According to SevenNet-l3i5 (machine-learned potential), Ge3Sn2SeTe4 in Imm2 (+3% biaxial strain in the (001) plane) has an energy relative to the unstrained cell of 13.05 meV/atom and a mean in-plane stress, positive in tension of 2.345 GPa.

At the r2SCAN+D3(BJ) level, C5FeO5 in C2/c (+2% biaxial (001) strain at constant perpendicular cell length) shows an energy relative to the unstrained cell of 0.775 meV/atom and a mean in-plane stress, positive in tension of 0.347 GPa.

According to PET-MAD-S 1.6 (machine-learned potential), BeCN2 in I-42d (under biaxial strain of +0.75% in the (001) plane) has an energy relative to the unstrained cell of 0.381 meV/atom and a mean in-plane stress, positive in tension of 0.839 GPa.

According to PBEsol, Sn4Cu4Pt3NiSc4 in P-43m (under biaxial strain of +1% in the (001) plane) (remark: doubtful) has an energy relative to the unstrained cell of 0.161 meV/atom.